- NaCl-type radium oxide (110) surface, d_slab = 10.0 Å: N12-SX (remark: doubtful: it includes the strain energy of another functional's geometry) surface energy 0.76 J/m2
- rhombohedral trimagnesium dibismuthide (Mg3Bi2) (R-3c, rhombohedral), (0001) slab, d_slab = 8.6 Å: HSE06 calculated band gap 1.20 eV; vs experiment: Mg3Bi2 (amorphous): optical gap = 0.26 eV (film, 85 K, as deposited, unannealed, optical absorption)
- orthorhombic Ir5Ta (010) surface (Cmmm, orthorhombic), d_slab = 11.6 Å: HSE06 calculated band gap 0.00 eV
- tetragonal ZrHf2Mg (P4mm, tetragonal): r2SCAN formation energy 0.02 eV/atom